Crystal	Space group	Functional	Result
BaLa$_2$Mn$_6$Si$_6$	I4/mmm	r2SCAN	mass per unit volume 5.18 g/cc; energy relative to competing phases 11 meV atom⁻¹; E$_{coh}$ per atom 4.37 eV/atom; total density of states (TDOS) at E$_F$ 0.38 per eV per atom
Ga$_2$ZrI$_6$	R-3	r2SCAN+D4	mass per unit volume 4.74 g/cc; energy relative to competing phases 18 meV atom⁻¹